Simulation summary

H_i near the o-Hf₀.₅Zr₀.₅O₂(100)/a-SiO₂ interface, within amorphous SiO₂, 2.8 Å off interface 2, attached to 1 O in charge state q = +1, to 1 Si and 1 Zr in charge state q = -1 / DFT-r2SCAN (remark: one site in one model; shallow levels aren't counted; its depth differs with its charge) / stable charge with the Fermi level at the VBM of orthorhombic Hf0.5Zr0.5O2: 1 e / stable charge with the Fermi level at the CBM of orthorhombic Hf0.5Zr0.5O2: -1 e